Calculated properties

Crystal, Theory, Interfacial spacing d [Å]
Ag(111) on Li2CO3(001) (zabuyelite structure), r2SCAN+rVV10, 2.78
Au(001) on PbF2(111) (fluorite structure), r2SCAN+rVV10, 2.44
Ti (0001)/BaO-terminated BaZrO₃ (001) (cubic perovskite type) interface, r2SCAN+rVV10, 2.47
Ba (110)/MgO (001) (rock salt type) interface, r2SCAN+rVV10, 3.32
Ga(010) on NaTaO3(001) (orthorhombic perovskite structure), r2SCAN+rVV10, 1.80
Ni (001)/PbWO₄ (001) (scheelite type) interface, r2SCAN+rVV10, 1.55
Ag (111)/La₂SiO₅ (1̄01) (X1 oxyorthosilicate type) interface, r2SCAN+rVV10, 2.16
Al (111)/RuO₂ (110) (rutile type) interface, r2SCAN+rVV10, 0.63
RuAl (110)/SiC (101̄0) (4H structure) interface, r2SCAN+rVV10, 1.66
W(110) on HfO2(001) (baddeleyite structure), r2SCAN+rVV10, 1.47
Os (0001)/In₂O₃ (011̄2) (corundum structure) interface, r2SCAN+rVV10, 1.93
Pt (111)/LiAlO₂ (100) (γ-LiAlO2 type) interface, r2SCAN+rVV10, 2.29